DFT results

| crystal | space group | method | lowest optical-branch frequency at the BZ center (negative for an imaginary mode) [cm-1] |
|---|---|---|---|
| CuS<sub>4</sub>W | P2/c | r2SCAN meta-GGA | 52.47 |